DFT results

Pb3ZrTi2O9 in Pmm2; GGA-PBEsol; unit-cell edge length a: 3.958 Å; lattice parameter b: 11.77 Å; cell length c: 4.279 Å